Simulation summary

| Compound | System | Functional | Remark | Polar displacement in the film's middle as a share of the bulk's (along the bulk's direction) [%] | Polar displacement of the cations relative to the anions in the film's middle (in-plane magnitude) [Å] | Polar displacement of the cations relative to the anions in the film's middle (toward the positive face) [Å] |
|---|---|---|---|---|---|---|
| isolated ZnO(0001) slab of 6 cation planes built from the P6_3mc wurtzite phase | (2×2) cell, Cl⁻(ads) on the + face, H⁺(ads) on the − face, 3 of each per 36 Å² | r2SCAN+rVV10 | not checked against measurements | 115 | 0.000 | 0.716 |